Within r2SCAN, the Be$_{Al}$–Be$_{Al}$ center in 2H-AlN (in its lowest form at each charge) (remark: not checked against measurements) is found to have a lowest principal value of the elastic dipole (positive if it expands the crystal) (charge -1, Fermi level at the valence band top) of -11.2 eV, a middle principal value of the elastic dipole (positive if it expands the crystal) (charge -1, Fermi level at the valence band top) of -6.1 eV and a highest principal value of the elastic dipole (positive if it expands the crystal) (charge -1, Fermi level at the valence band top) of -6.0 eV. The V$_{Ga}$–F$_{N}$ center in wurtzite GaN (in its lowest form at each charge) was studied in DD-r2SCAN (remark: not checked against measurements), where its lowest principal value of the elastic dipole (positive if it expands the crystal) (charge 0) equals 4.0 eV, its middle principal value of the elastic dipole (positive if it expands the crystal) (charge 0) equals 5.9 eV and its highest principal value of the elastic dipole (positive if it expands the crystal) (charge 0) equals 7.1 eV. The Cl$_{O}$–C$_{Al}$ center in sapphire (Al$_2$O$_3$) (in its lowest form at each charge) was studied in r2SCAN (remark: the supercell may bias an open shell's anisotropy; not checked against measurements), where its lowest principal value of the elastic dipole (positive if it expands the crystal) (charge +1, Fermi level at the valence band top) equals 8.4 eV, its middle principal value of the elastic dipole (positive if it expands the crystal) (charge +1, Fermi level at the valence band top) equals 20.4 eV and its highest principal value of the elastic dipole (positive if it expands the crystal) (charge +1, Fermi level at the valence band top) equals 22.5 eV. Ti$_{Zn}$ in zincblende ZnTe (in its lowest form at each charge) was studied in HSE06 (remark: not checked against measurements), where its lowest principal value of the elastic dipole (positive if it expands the crystal) (charge +1, Fermi level at the valence band top) equals 3.4 eV, its middle principal value of the elastic dipole (positive if it expands the crystal) (charge +1, Fermi level at the valence band top) equals 3.4 eV and its highest principal value of the elastic dipole (positive if it expands the crystal) (charge +1, Fermi level at the valence band top) equals 4.2 eV. Within HSE06, C on O's site next to La on Hf's site in monoclinic HfO2 (P21/c) (in its lowest form at each charge) (remark: the supercell may bias an open shell's anisotropy; not checked against measurements) is found to have a lowest principal value of the elastic dipole (positive if it expands the crystal) (charge -2, Fermi level at the valence band top) of 21.0 eV, a middle principal value of the elastic dipole (positive if it expands the crystal) (charge -2, Fermi level at the valence band top) of 27.4 eV and a highest principal value of the elastic dipole (positive if it expands the crystal) (charge -2, Fermi level at the valence band top) of 35.0 eV. The C$_{i}$–Ga$_{Si}$ center in 4H-SiC (in its lowest form at each charge) was studied in HSE06 (remark: not checked against measurements), where its lowest principal value of the elastic dipole (positive if it expands the crystal) (charge 0) equals 13.2 eV, its middle principal value of the elastic dipole (positive if it expands the crystal) (charge 0) equals 16.9 eV and its highest principal value of the elastic dipole (positive if it expands the crystal) (charge 0) equals 34.6 eV. Se on Si's site next to interstitial O in diamond cubic Si (Fd-3m) (in its lowest form at each charge) was studied in HSE06, where its lowest principal value of the elastic dipole (positive if it expands the crystal) (charge +2, Fermi level at the valence band top) equals 5.3 eV, its middle principal value of the elastic dipole (positive if it expands the crystal) (charge +2, Fermi level at the valence band top) equals 6.0 eV and its highest principal value of the elastic dipole (positive if it expands the crystal) (charge +2, Fermi level at the valence band top) equals 19.7 eV. The V$_{O}$–F$_{O}$ center in rhombohedral AlLaO$_3$ (No. 167) (in the lowest form on its migration path) was studied in PBEsol (remark: rough, as the host's stress is far from linear; a rival form or path lies close; the pair may not be bound; not checked against measurements), where its lowest principal value of the elastic dipole (positive if it expands the crystal) (charge +1, Fermi level at the valence band top) equals -4.4 eV, its middle principal value of the elastic dipole (positive if it expands the crystal) (charge +1, Fermi level at the valence band top) equals 1.3 eV and its highest principal value of the elastic dipole (positive if it expands the crystal) (charge +1, Fermi level at the valence band top) equals 1.5 eV.